Computed values

r²SCAN gives GeSi2O6 in C2 (+1% biaxial strain in the (001) plane, other dimensions held) a mean distance to the nearest neighbour of 1.631 Å, a shortest distance from Si to its first shell of neighbours of 1.615 Å and a longest distance from Si to its first shell of neighbours of 1.624 Å.

GGA-PBEsol predicts that MgHgSeTe in P3m1, #156 (on the lattice of CdHgSeTe) has a mean distance to the nearest neighbour of 2.670 Å and a mean distance from the Mg site to its 4 nearest neighbours of 2.729 Å.

GGA-PBEsol predicts that Ba2PbWO6 in I4/m (on the lattice of Ba2CaWO6) has a mean distance to the nearest neighbour of 2.088 Å and a mean distance from the Pb site to its 6 nearest neighbours of 2.373 Å.

GGA-PBE gives BaZrS3 in P6_3/mmc, #194 (on the lattice of BaZrSe3) a mean distance to the nearest neighbour of 2.798 Å and a mean distance from the S site to its 2 nearest neighbours of 2.593 Å.

GGA-PBE predicts that TaHfN2 in Imm2, #44 (on the lattice of TaNbN2) has a mean distance to the nearest neighbour of 2.217 Å and a mean distance from the Hf site to its 6 nearest neighbours of 2.243 Å.

rev-vdW-DF2 predicts that Ge3Bi2Te6 in R3m (+1.6% biaxial strain in the (0001) plane, other dimensions held) has a mean distance to the nearest neighbour of 2.982 Å, a shortest distance from Te to its first shell of neighbours of 2.864 Å and a longest distance from Te to its first shell of neighbours of 3.329 Å.

GGA-PBEsol predicts that Hf3WO8 in Pmmm, #47 (+3% biaxial strain in the (001) plane, other dimensions held) has a mean distance to the nearest neighbour of 2.183 Å, a shortest distance from O to its first shell of neighbours of 2.170 Å and a longest distance from O to its first shell of neighbours of 2.685 Å.

GGA-PBEsol predicts that Cd4STe3 in Pmm2, #25 (on the lattice of Hg4STe3) has a mean distance to the nearest neighbour of 2.688 Å and a mean distance from the Cd site to its 4 nearest neighbours of 2.758 Å.

r²SCAN gives a sheet of MoSeTe (+3.6% biaxial strain in its plane) a mean distance to the nearest neighbour of 2.621 Å, a height between the outermost atoms of 3.527 Å, a shortest distance from Se to its first shell of neighbours of 2.554 Å and a longest distance from Se to its first shell of neighbours of 2.577 Å.

GGA-PBEsol gives a two-dimensional structure of BiGaTe3 (on the lattice of BiSbTe3) a mean distance to the nearest neighbour of 2.746 Å, a height between the outermost atoms of 4.284 Å and a mean distance from the Ga site to its first shell of neighbours of 2.758 Å.

GGA-PBE gives LaTaO4 in P-4m2 (on the lattice of YTaO4) a mean distance to the nearest neighbour of 2.147 Å and a mean distance from the La site to its 4 nearest neighbours of 2.282 Å.

GGA-PBEsol gives BaTiPCl in R3m, #160 (on the lattice of BaHfPCl) a mean distance to the nearest neighbour of 2.724 Å and a mean distance from the Ti site to its 6 nearest neighbours of 2.682 Å.

r²SCAN gives TiRuWN3 in Pm, #6 (on the lattice of TiTaWN3) a mean distance to the nearest neighbour of 2.060 Å and a mean distance from the Ru site to its 6 nearest neighbours of 2.300 Å.

GGA-PBEsol predicts that a two-dimensional structure of ReSnS4 has a mean distance to the nearest neighbour of 2.400 Å, a height between the outermost atoms of 2.840 Å, a lattice constant a of 3.333 Å, a lattice constant b of 6.480 Å and a mean distance from the Re site to its 6 nearest neighbours of 2.384 Å.

GGA-PBE predicts that WPb2 in P6422 (on the lattice of WSn2) has a mean distance to the nearest neighbour of 2.921 Å and a mean distance from the Pb site to its 10 nearest neighbours of 2.991 Å.

r²SCAN predicts that Ag2CuAl9 in P4/mmm, #123 (+2.4% biaxial strain in the (001) plane, other dimensions held) has a mean distance to the nearest neighbour of 2.831 Å, a shortest distance from Ag to its first shell of neighbours of 2.885 Å and a longest distance from Ag to its first shell of neighbours of 2.895 Å.